Calculations on a Zr atom (bonded to 1 H at 1.97 Å and 7 O at 2.03 to 2.38 Å; bonded to the added H; 1.0 Å into the orthorhombic Hf0.5Zr0.5O2 from the interface) at interstitial H (charge -1; 1.1 Å into the orthorhombic Hf0.5Zr0.5O2 from the interface) in a stack of orthorhombic Hf0.5Zr0.5O2(100) on amorphous SiO2 with PBEsol ΔSCF on HSE06 geometries (remark: atoms' shifts narrowly missed their lab check; one small model of the interface; the alloy is an ordered stand-in) yield a Zr 3d BE shift vs. the same atom without the defect of -0.65 eV, an initial-state contribution to the Zr 3d core-level shift relative to the same atom without the defect of -0.51 eV and a screening part of the defect-induced Zr 3d core-level shift (same atom, with vs. without the defect) of -0.14 eV. With ωB97M-V//ωB97X-D3(BJ), we obtain for the gas-phase dissociation Ru(acac)(CO)⁺ → Ru(CO) + acac⁺ (rearranged) (acac: acetylacetonato) (remark: not checked against measurements) a dissociation energy (T = 0 K) of 4.99 eV. With PBE0-D3(BJ)//ωB97X-D3(BJ), we obtain for the product complex of the gas-phase protolysis Rh(CH2CHCH2)3 + HI → Rh(CH2CHCH2)2I + CH3CHCH2 (singlet) (remark: not checked against measurements) a relative enthalpy at 298 K (vs. separated reactants) of -135.3 kJ/mol. Calculations on Ti-substituted ZrO2 with the tetragonal P42/nmc structure and an Ti cation fraction of 6.25% (clamped to the polar phase's (111) plane at 0% biaxial strain, in its own lowest orientation, one quasi-random Zr30Ti2O64 cell) with r2SCAN+rVV10 (remark: this method missed its lab check) yield an average clamped static dielectric constant of 50.3, a clamped out-of-plane static dielectric constant, with the fourfold axis tilted about 55° from the normal of 38.0, a minimum principal value of the static relative permittivity tensor at fixed strain of 18.7, an intermediate principal static dielectric constant at constant strain of 45.7 and a maximum principal value of the clamped static dielectric tensor (constant strain) of 86.3. Calculations on a 5-layer stack of MoS2 in AbA BcB CaC BcB AbA stacking (sites lettered from the bottom, anions in capitals) with r2SCAN+rVV10 yield a vertical distance between the adjacent surface atomic planes of layers 1 and 2, counted from the bottom of 3.101 Å, a vertical distance between the adjacent surface atomic planes of layers 2 and 3, counted from the bottom of 3.093 Å, a vertical distance between the adjacent surface atomic planes of layers 3 and 4, counted from the bottom of 3.093 Å and a vertical distance between the adjacent surface atomic planes of layers 4 and 5, counted from the bottom of 3.101 Å. Calculations on the gas-phase dissociative electron attachment e⁻ + CF2Br → CFBr⁻ + F with CCSD(T)//ωB97X-D3(BJ) (remark: not checked against measurements) yield a thermodynamic threshold (T = 0 K) of 2.67 eV. Calculations on Cu2 cluster on Ti(0001) (lowest form found, unreacted with the surface) with DFT (PBEsol) (remark: the same calculation in r2SCAN+rVV10 missed its lab check; the program warned about an electronic state; the slab's magnetism may be an artefact) yield an average adatom–adatom binding energy per atom of the cluster, isolated-adatom reference (positive = attractive) of 0.12 eV, a binding energy of one atom to the rest of the adsorbed cluster, relative to an isolated adatom (positive if bound) of 0.24 eV, an E_form per atom (vs. bulk metal) of 0.08 eV and an E_b/n relative to isolated gas-phase atoms (positive = bound) of 4.00 eV. With r2SCAN+rVV10, we obtain for a surface Ru atom (bonded to 9 Ru, and to Cl of the adsorbate; level with the adsorbate-free surface's top heavy atom; one of 6 alike) beside the adsorbed product of the step MoO2Cl* → MoO2* + Cl* (earlier: MoO2Cl2 dissociates at its bond to Cl) on clean Ru(0001) surface (coverage 0.99 per nm²) (remark: the product may have lower forms) a min. Ru-Ru bond distance of 2.59 Å, a maximum bond distance r_max(Ru–Ru) of 2.72 Å and a substrate–adsorbate bond distance d(Ru–Cl) of 2.46 Å.